First-principles data

A pair made of a vacancy on the W sublattice and C replacing S in 2H-tungsten disulphide (P6_3/mmc, no. 194) (2H polytype, experimental lattice, charge 0, C1 symmetry) was studied in r²SCAN, where its mean distance from C to 3 S neighbours (for the defect's C) equals 1.798 Å and its net spin moment equals 0 μB.